Relaxed structures from a DFT study of Li on Ga's site at the threading edge (a-type) dislocation in GaN (P63mc)

They can include metastable forms and reference structures, such as a clean host or a free molecule. Learned potentials proposed many of the starting structures, and made any amorphous part.

The defect in the dipole's cell (Ga339LiN340, charge -1, net moment 1 μB), relaxed in r2SCAN:
680
Lattice="27.1075 0 -0.0001 1.6682 27.6389 -0.0003 0 0 10.3674" pbc="T T T"
Ga 19.481 0.184 0.003
Ga 22.837 0.224 0.003
Ga 16.123 0.275 0.004
Ga 26.236 0.375 0.003
Ga 2.539 0.55 0.004
Ga 12.721 0.474 0.004
Ga 5.942 0.69 0.004
Ga 9.316 0.663 0.004
Ga 17.84 2.931 0.001
Ga 21.154 2.903 0.001
Ga 24.484 2.968 0
Ga 0.75 3.112 0
Ga 14.499 3.052 0.001
Ga 4.169 3.305 0.001
Ga 11.096 3.261 0.001
Ga 7.635 3.454 0.003
Ga 14.934 8.546 0
Ga 11.921 8.754 0
Ga 12.189 14.5 -0.001
Ga 6.074 14.645 0
Ga 9.151 14.643 0
Ga 1.446 17.229 -0.001
Ga 13.766 17.236 0
Ga 4.511 17.373 0.002
Ga 7.612 17.424 0.003
Ga 10.709 17.376 0.003
Ga 18.562 19.702 -0.001
Ga 26.845 19.938 0.002
Ga 15.463 19.96 0.003
Ga 2.863 20.083 0.003
Ga 12.349 20.099 0.004
Ga 6.026 20.165 0.003
Ga 9.196 20.171 0.004
Ga 21.136 22.291 0.036
Ga 28.105 22.715 -0.001
Ga 4.324 22.847 0.002
Ga 14.2 22.758 0
Ga 7.614 22.903 0.002
Ga 10.895 22.873 0.002
Ga 19.442 25.117 0.007
Ga 22.842 25.094 0.006
Ga 16.017 25.333 0.004
Ga 26.273 25.273 0.004
Ga 2.573 25.453 0.003
Ga 12.626 25.526 0.003
Ga 5.944 25.584 0.003
Ga 9.282 25.613 0.003
N 21.157 19.376 1.689
N 18.024 8.42 1.946
N 21.158 8.374 1.945
N 24.296 8.425 1.946
N 14.929 8.558 1.948
N 27.402 8.571 1.946
N 3.316 8.798 1.938
N 11.912 8.774 1.942
N 6.133 9.195 1.891
N 9.094 9.173 1.895
N 19.624 11.166 1.932
N 22.692 11.166 1.932
N 16.585 11.302 1.938
N 25.737 11.303 1.937
N 1.623 11.537 1.939
N 13.596 11.527 1.94
N 4.559 11.83 1.926
N 10.666 11.816 1.928
N 7.617 11.941 1.923
N 21.157 13.908 1.91
N 18.144 14.027 1.922
N 24.173 14.019 1.921
N 15.176 14.286 1.937
N 27.144 14.283 1.935
N 3.017 14.525 1.937
N 12.201 14.521 1.938
N 6.07 14.659 1.937
N 9.157 14.657 1.937
N 19.677 16.711 1.889
N 22.637 16.698 1.887
N 16.754 17.041 1.926
N 25.561 17.025 1.924
N 1.451 17.245 1.941
N 13.761 17.254 1.942
N 4.51 17.383 1.944
N 7.612 17.431 1.945
N 10.71 17.388 1.945
N 18.423 19.787 1.935
N 23.886 19.768 1.933
N 15.424 19.976 1.945
N 26.886 19.951 1.942
N 2.878 20.085 1.948
N 12.335 20.105 1.949
N 16.127 0.247 1.972
N 19.482 0.161 1.97
N 22.834 0.195 1.97
N 26.236 0.343 1.967
N 12.723 0.446 1.971
N 2.538 0.517 1.969
N 9.316 0.642 1.975
N 5.942 0.668 1.974
N 17.84 2.911 1.965
N 21.153 2.883 1.964
N 24.483 2.942 1.964
N 14.5 3.027 1.968
N 0.751 3.082 1.965
N 11.097 3.231 1.973
N 4.169 3.271 1.971
N 7.635 3.443 1.986
N 19.527 5.618 1.958
N 22.787 5.626 1.957
N 16.264 5.691 1.96
N 26.068 5.712 1.959
N 12.963 5.844 1.966
N 2.286 5.876 1.964
N 5.703 6.15 1.976
N 9.56 6.118 1.978
N 6.029 20.163 1.951
N 9.193 20.171 1.951
N 21.137 22.248 2.006
N 17.552 22.542 1.963
N 24.739 22.51 1.96
N 14.185 22.745 1.962
N 28.121 22.698 1.959
N 4.329 22.831 1.959
N 7.613 22.889 1.96
N 10.889 22.861 1.961
N 19.446 25.09 1.98
N 22.84 25.066 1.979
N 26.28 25.248 1.968
N 16.012 25.311 1.97
N 2.575 25.424 1.965
N 12.624 25.505 1.968
N 5.944 25.561 1.966
N 9.281 25.594 1.968
Ga 19.727 18.519 2.513
Ga 22.58 18.503 2.511
Ga 19.49 2.012 2.595
Ga 22.825 2.042 2.594
Ga 16.151 2.098 2.595
Ga 26.198 2.179 2.595
Ga 12.762 2.291 2.598
Ga 2.495 2.356 2.598
Ga 5.927 2.528 2.601
Ga 9.336 2.502 2.602
Ga 21.157 4.726 2.592
Ga 17.879 4.754 2.593
Ga 24.444 4.783 2.592
Ga 0.661 4.917 2.593
Ga 14.58 4.87 2.594
Ga 4.055 5.109 2.598
Ga 11.205 5.072 2.599
Ga 7.645 5.31 2.638
Ga 16.43 7.532 2.594
Ga 19.577 7.46 2.592
Ga 22.742 7.467 2.591
Ga 25.897 7.551 2.592
Ga 1.899 7.699 2.595
Ga 13.332 7.673 2.596
Ga 4.909 7.912 2.595
Ga 10.319 7.887 2.598
Ga 21.158 10.21 2.586
Ga 18.068 10.258 2.589
Ga 24.251 10.263 2.588
Ga 15.022 10.403 2.592
Ga 27.305 10.414 2.591
Ga 3.192 10.641 2.589
Ga 12.031 10.622 2.59
Ga 6.111 10.985 2.59
Ga 9.113 10.969 2.591
Ga 19.623 12.995 2.577
Ga 22.691 12.994 2.577
Ga 16.593 13.141 2.584
Ga 25.727 13.14 2.583
Ga 1.599 13.383 2.587
Ga 13.618 13.377 2.587
Ga 4.575 13.643 2.592
Ga 10.647 13.632 2.593
Ga 7.613 13.742 2.593
Ga 21.154 15.719 2.55
Ga 24.179 15.845 2.562
Ga 18.135 15.855 2.563
Ga 15.197 16.136 2.583
Ga 27.121 16.13 2.582
Ga 3.014 16.353 2.591
Ga 12.203 16.352 2.592
Ga 6.071 16.479 2.594
Ga 9.152 16.478 2.594
Ga 16.863 18.884 2.582
Ga 25.446 18.864 2.58
Ga 1.362 19.078 2.591
Ga 13.846 19.09 2.592
Ga 4.47 19.212 2.592
Ga 10.749 19.218 2.593
Ga 7.612 19.26 2.593
Ga 19.169 21.497 2.583
Ga 23.124 21.473 2.585
Ga 26.498 21.746 2.582
Ga 15.8 21.776 2.583
Ga 2.707 21.907 2.588
Ga 12.504 21.93 2.589
Ga 5.985 21.993 2.591
Ga 9.243 22.001 2.592
Ga 21.14 24.14 2.595
Ga 24.609 24.331 2.591
Ga 17.675 24.367 2.591
Ga 28.023 24.521 2.592
Ga 14.275 24.575 2.593
Ga 4.287 24.662 2.593
Ga 7.617 24.725 2.594
Ga 10.933 24.697 2.594
Ga 22.827 26.929 2.594
Ga 19.462 26.954 2.595
Ga 26.234 27.082 2.595
Ga 16.055 27.152 2.595
Ga 2.536 27.257 2.595
Ga 12.653 27.35 2.596
Ga 5.933 27.404 2.596
Ga 9.291 27.441 2.596
Ga 7.607 8.458 2.722
N 22.63 18.448 4.437
N 19.679 18.465 4.44
N 24.444 4.802 4.55
N 16.437 7.526 4.539
N 19.578 7.459 4.539
N 22.74 7.467 4.538
N 25.89 7.548 4.537
N 1.88 7.688 4.534
N 13.349 7.66 4.536
N 4.872 7.885 4.525
N 10.352 7.859 4.528
N 7.604 8.16 4.515
N 18.061 10.243 4.53
N 21.158 10.199 4.528
N 24.258 10.249 4.529
N 15.012 10.38 4.533
N 27.315 10.393 4.531
N 3.202 10.619 4.53
N 12.02 10.598 4.532
N 6.126 10.942 4.508
N 9.097 10.923 4.511
N 19.613 12.973 4.514
N 22.7 12.973 4.514
N 16.571 13.112 4.523
N 25.749 13.113 4.522
N 13.597 13.349 4.531
N 1.62 13.358 4.53
N 4.592 13.618 4.525
N 10.629 13.606 4.527
N 7.612 13.72 4.523
N 21.153 15.688 4.479
N 18.102 15.817 4.496
N 24.212 15.807 4.495
N 15.177 16.108 4.528
N 27.141 16.103 4.527
N 3.029 16.334 4.533
N 12.188 16.331 4.534
N 6.076 16.465 4.534
N 9.146 16.463 4.534
N 25.45 18.839 4.52
N 16.859 18.857 4.523
N 1.364 19.065 4.539
N 13.844 19.074 4.541
N 4.473 19.207 4.542
N 10.747 19.211 4.543
N 7.613 19.256 4.543
N 19.49 2.036 4.559
N 16.147 2.125 4.56
N 22.829 2.07 4.557
N 26.2 2.211 4.557
N 12.758 2.322 4.563
N 2.497 2.39 4.561
N 9.332 2.526 4.572
N 5.928 2.552 4.572
N 21.158 4.741 4.55
N 17.881 4.769 4.552
N 0.656 4.939 4.552
N 14.583 4.888 4.555
N 4.05 5.135 4.562
N 11.207 5.096 4.564
N 7.64 5.322 4.597
N 19.205 21.526 4.562
N 23.08 21.501 4.562
N 15.808 21.788 4.556
N 26.488 21.762 4.555
N 2.705 21.921 4.552
N 12.507 21.939 4.553
N 5.985 22.005 4.551
N 9.244 22.011 4.552
N 21.138 24.184 4.573
N 17.674 24.402 4.562
N 24.607 24.366 4.561
N 14.272 24.603 4.559
N 28.024 24.553 4.557
N 4.289 24.689 4.556
N 7.619 24.747 4.557
N 10.932 24.718 4.558
N 19.457 26.987 4.565
N 22.83 26.962 4.565
N 26.237 27.119 4.559
N 16.049 27.186 4.562
N 2.539 27.293 4.559
N 5.936 27.433 4.562
N 12.648 27.379 4.564
N 9.29 27.466 4.563
Ga 19.661 16.668 5.148
Ga 22.653 16.657 5.146
Ga 19.481 0.185 5.188
Ga 22.838 0.225 5.187
Ga 16.122 0.276 5.187
Ga 26.236 0.376 5.187
Ga 2.539 0.55 5.187
Ga 12.72 0.475 5.188
Ga 5.942 0.69 5.188
Ga 9.316 0.663 5.188
Ga 17.84 2.931 5.185
Ga 21.154 2.904 5.184
Ga 24.484 2.968 5.184
Ga 0.75 3.113 5.184
Ga 14.499 3.053 5.184
Ga 4.169 3.305 5.184
Ga 11.096 3.262 5.185
Ga 7.635 3.454 5.186
Ga 19.53 5.63 5.181
Ga 22.786 5.639 5.181
Ga 16.27 5.701 5.18
Ga 26.063 5.726 5.179
Ga 2.278 5.889 5.175
Ga 12.97 5.854 5.177
Ga 9.558 6.142 5.174
Ga 5.704 6.18 5.173
Ga 18.026 8.416 5.181
Ga 21.158 8.375 5.18
Ga 24.295 8.424 5.18
Ga 14.934 8.546 5.183
Ga 27.396 8.561 5.182
Ga 3.306 8.778 5.182
Ga 11.921 8.753 5.184
Ga 6.161 9.14 5.162
Ga 9.061 9.116 5.165
Ga 19.621 11.16 5.177
Ga 22.695 11.16 5.176
Ga 16.577 11.287 5.18
Ga 25.745 11.29 5.179
Ga 1.631 11.517 5.179
Ga 13.588 11.506 5.18
Ga 4.576 11.804 5.178
Ga 10.646 11.788 5.179
Ga 7.615 11.918 5.178
Ga 21.156 13.899 5.166
Ga 18.131 14.01 5.173
Ga 24.186 14.003 5.173
Ga 15.163 14.264 5.177
Ga 27.157 14.263 5.176
Ga 3.031 14.505 5.182
Ga 12.187 14.499 5.183
Ga 6.075 14.645 5.183
Ga 9.15 14.643 5.184
Ga 16.751 17.015 5.178
Ga 25.564 17.002 5.177
Ga 1.453 17.227 5.184
Ga 13.758 17.233 5.185
Ga 4.513 17.373 5.187
Ga 7.612 17.424 5.187
Ga 10.707 17.376 5.187
Ga 18.462 19.74 5.174
Ga 23.848 19.72 5.172
Ga 26.859 19.934 5.189
Ga 15.451 19.955 5.19
Ga 2.866 20.082 5.187
Ga 12.347 20.098 5.189
Ga 6.027 20.165 5.187
Ga 9.196 20.171 5.188
Ga 21.13 22.312 5.226
Ga 24.718 22.524 5.196
Ga 17.569 22.556 5.196
Ga 28.108 22.715 5.186
Ga 4.325 22.847 5.186
Ga 14.196 22.757 5.186
Ga 7.614 22.903 5.186
Ga 10.895 22.873 5.186
Ga 19.439 25.121 5.192
Ga 22.845 25.098 5.192
Ga 16.013 25.337 5.19
Ga 26.277 25.276 5.19
Ga 2.573 25.453 5.188
Ga 12.625 25.526 5.187
Ga 5.944 25.584 5.187
Ga 9.282 25.613 5.187
Ga 21.159 19.152 5.304
N 17.84 2.912 7.149
N 21.153 2.884 7.147
N 24.484 2.944 7.147
N 0.751 3.082 7.149
N 19.527 5.619 7.141
N 22.787 5.626 7.141
N 16.264 5.692 7.144
N 26.068 5.713 7.143
N 12.963 5.845 7.15
N 2.287 5.876 7.148
N 18.024 8.42 7.13
N 21.158 8.374 7.129
N 24.296 8.426 7.129
N 14.929 8.559 7.131
N 27.402 8.572 7.129
N 3.316 8.798 7.122
N 11.912 8.775 7.126
N 6.133 9.195 7.075
N 9.094 9.173 7.079
N 19.624 11.167 7.116
N 22.692 11.167 7.115
N 16.585 11.303 7.122
N 25.737 11.303 7.12
N 1.623 11.537 7.123
N 13.596 11.527 7.124
N 4.559 11.83 7.109
N 10.665 11.816 7.111
N 7.617 11.941 7.106
N 21.157 13.909 7.093
N 18.144 14.03 7.106
N 24.174 14.021 7.104
N 15.176 14.286 7.121
N 27.145 14.283 7.119
N 3.017 14.525 7.12
N 12.201 14.521 7.122
N 6.07 14.659 7.12
N 9.157 14.657 7.121
N 19.678 16.708 7.057
N 22.637 16.693 7.054
N 16.757 17.04 7.118
N 25.558 17.025 7.116
N 1.45 17.244 7.124
N 13.763 17.253 7.126
N 4.51 17.383 7.128
N 7.612 17.431 7.129
N 10.71 17.387 7.129
N 21.163 19.488 7.078
N 18.424 19.78 7.092
N 23.889 19.759 7.09
N 26.88 19.946 7.126
N 15.43 19.971 7.129
N 2.876 20.084 7.132
N 12.337 20.104 7.134
N 6.029 20.163 7.135
N 9.193 20.17 7.135
N 14.188 22.743 7.146
N 28.117 22.695 7.143
N 4.328 22.83 7.143
N 7.613 22.889 7.144
N 10.89 22.86 7.145
N 2.574 25.423 7.149
N 19.482 0.165 7.155
N 22.836 0.199 7.153
N 16.125 0.252 7.155
N 26.235 0.342 7.151
N 12.722 0.446 7.155
N 2.538 0.517 7.152
N 9.316 0.641 7.159
N 5.942 0.668 7.158
N 14.499 3.029 7.151
N 11.097 3.231 7.156
N 4.169 3.271 7.155
N 7.635 3.443 7.169
N 5.703 6.15 7.16
N 9.56 6.118 7.162
N 21.133 22.314 7.18
N 17.563 22.537 7.156
N 24.725 22.503 7.154
N 19.441 25.105 7.163
N 22.844 25.08 7.162
N 26.278 25.246 7.153
N 16.013 25.31 7.155
N 12.625 25.504 7.152
N 5.944 25.561 7.15
N 9.281 25.593 7.152
Ga 21.154 15.724 7.745
Ga 19.49 2.014 7.779
Ga 22.827 2.045 7.778
Ga 16.149 2.1 7.779
Ga 26.198 2.179 7.779
Ga 12.762 2.291 7.782
Ga 2.495 2.356 7.782
Ga 5.927 2.528 7.785
Ga 9.336 2.502 7.785
Ga 21.157 4.727 7.776
Ga 17.879 4.755 7.777
Ga 24.445 4.784 7.776
Ga 0.661 4.917 7.777
Ga 14.579 4.871 7.778
Ga 4.055 5.109 7.782
Ga 11.205 5.072 7.783
Ga 7.645 5.31 7.822
Ga 16.43 7.533 7.777
Ga 19.577 7.461 7.775
Ga 22.742 7.468 7.775
Ga 25.897 7.551 7.776
Ga 1.899 7.699 7.778
Ga 13.332 7.674 7.78
Ga 4.909 7.912 7.779
Ga 10.319 7.887 7.781
Ga 21.158 10.211 7.77
Ga 18.068 10.259 7.773
Ga 24.251 10.264 7.772
Ga 15.022 10.403 7.776
Ga 27.305 10.414 7.775
Ga 3.192 10.641 7.773
Ga 12.031 10.622 7.774
Ga 6.111 10.985 7.774
Ga 9.113 10.969 7.775
Ga 19.623 12.996 7.763
Ga 22.691 12.995 7.762
Ga 16.595 13.142 7.77
Ga 25.726 13.141 7.769
Ga 1.599 13.383 7.771
Ga 13.619 13.377 7.772
Ga 4.575 13.643 7.776
Ga 10.647 13.632 7.777
Ga 7.613 13.742 7.776
Ga 24.171 15.847 7.766
Ga 18.144 15.858 7.767
Ga 15.2 16.136 7.772
Ga 27.12 16.13 7.771
Ga 3.013 16.353 7.776
Ga 12.204 16.352 7.777
Ga 6.071 16.479 7.778
Ga 9.152 16.478 7.778
Ga 19.718 18.512 7.769
Ga 22.596 18.492 7.767
Ga 16.878 18.887 7.787
Ga 25.434 18.868 7.786
Ga 1.358 19.078 7.777
Ga 13.851 19.089 7.779
Ga 4.469 19.212 7.777
Ga 10.751 19.218 7.778
Ga 7.612 19.26 7.777
Ga 23.056 21.441 7.757
Ga 19.226 21.473 7.76
Ga 26.487 21.744 7.766
Ga 15.809 21.774 7.768
Ga 2.704 21.907 7.772
Ga 12.506 21.929 7.774
Ga 5.984 21.993 7.775
Ga 9.243 22.001 7.776
Ga 21.139 24.169 7.783
Ga 24.602 24.325 7.777
Ga 17.68 24.364 7.778
Ga 28.021 24.519 7.776
Ga 14.276 24.574 7.776
Ga 4.286 24.662 7.776
Ga 7.617 24.725 7.777
Ga 10.933 24.696 7.777
Ga 22.83 26.937 7.779
Ga 19.458 26.962 7.779
Ga 26.233 27.081 7.779
Ga 16.055 27.151 7.78
Ga 2.535 27.256 7.779
Ga 12.653 27.349 7.78
Ga 5.933 27.404 7.779
Ga 9.291 27.441 7.78
Ga 7.607 8.458 7.906
N 19.68 18.433 9.622
N 22.626 18.416 9.62
N 19.49 2.036 9.743
N 16.147 2.125 9.744
N 22.829 2.07 9.741
N 26.2 2.211 9.74
N 12.758 2.321 9.747
N 2.497 2.389 9.745
N 21.158 4.74 9.734
N 17.881 4.768 9.735
N 24.444 4.801 9.734
N 0.656 4.939 9.736
N 14.583 4.887 9.738
N 4.05 5.135 9.746
N 11.208 5.096 9.748
N 16.436 7.525 9.723
N 19.578 7.458 9.723
N 22.741 7.466 9.722
N 25.891 7.547 9.721
N 1.88 7.687 9.717
N 13.349 7.659 9.72
N 4.872 7.885 9.708
N 10.352 7.86 9.712
N 7.604 8.16 9.699
N 18.061 10.24 9.714
N 21.158 10.195 9.712
N 24.259 10.246 9.713
N 15.012 10.38 9.717
N 27.315 10.392 9.715
N 3.201 10.62 9.713
N 12.021 10.599 9.716
N 6.125 10.942 9.692
N 9.097 10.924 9.694
N 19.613 12.965 9.698
N 22.7 12.965 9.698
N 16.573 13.11 9.708
N 25.747 13.11 9.707
N 1.617 13.36 9.714
N 13.6 13.351 9.716
N 4.59 13.619 9.709
N 10.63 13.606 9.711
N 7.612 13.721 9.707
N 21.153 15.672 9.666
N 18.119 15.809 9.694
N 24.195 15.799 9.692
N 15.186 16.111 9.714
N 27.133 16.107 9.713
N 3.025 16.336 9.718
N 12.192 16.332 9.719
N 6.075 16.466 9.718
N 9.147 16.464 9.718
N 16.874 18.875 9.724
N 25.433 18.858 9.722
N 1.36 19.069 9.724
N 13.847 19.077 9.726
N 4.472 19.208 9.726
N 10.748 19.211 9.726
N 7.613 19.257 9.726
N 19.234 21.525 9.745
N 23.047 21.503 9.743
N 15.81 21.793 9.739
N 26.485 21.767 9.737
N 2.704 21.922 9.736
N 12.508 21.94 9.737
N 5.985 22.005 9.735
N 9.244 22.011 9.736
N 17.677 24.398 9.748
N 24.604 24.363 9.746
N 14.273 24.604 9.743
N 28.023 24.554 9.74
N 4.289 24.689 9.74
N 7.619 24.747 9.741
N 10.932 24.719 9.741
N 22.831 26.962 9.75
N 26.236 27.117 9.743
N 16.05 27.184 9.747
N 2.539 27.293 9.743
N 5.936 27.433 9.746
N 12.648 27.379 9.747
N 9.29 27.466 9.747
N 9.332 2.526 9.756
N 5.928 2.552 9.755
N 7.64 5.322 9.78
N 21.139 24.185 9.767
N 19.456 26.987 9.751
Li 21.16 19.447 10.123
Ga 6.161 9.14 10.346
Ga 9.061 9.116 10.348
Ga 21.156 13.899 10.345
Ga 19.695 16.726 10.322
Ga 22.619 16.712 10.321
Ga 16.775 17.025 10.346
Ga 25.54 17.011 10.345
Ga 19.529 5.629 10.365
Ga 22.786 5.638 10.364
Ga 16.269 5.7 10.364
Ga 26.063 5.725 10.363
Ga 2.279 5.889 10.359
Ga 12.97 5.854 10.36
Ga 9.558 6.142 10.358
Ga 5.704 6.18 10.357
Ga 18.026 8.415 10.365
Ga 21.158 8.373 10.363
Ga 24.295 8.422 10.364
Ga 27.396 8.56 10.365
Ga 3.306 8.779 10.365
Ga 19.621 11.157 10.36
Ga 22.695 11.157 10.359
Ga 16.577 11.287 10.363
Ga 25.744 11.289 10.362
Ga 1.629 11.518 10.363
Ga 13.589 11.507 10.364
Ga 4.576 11.804 10.362
Ga 10.647 11.788 10.363
Ga 7.615 11.918 10.361
Ga 18.137 14.013 10.354
Ga 24.18 14.006 10.353
Ga 15.169 14.268 10.359
Ga 27.151 14.266 10.358
Ga 3.029 14.506 10.365
Ga 23.743 19.683 10.365
Ga 17.586 22.54 10.36
Ga 24.701 22.508 10.357
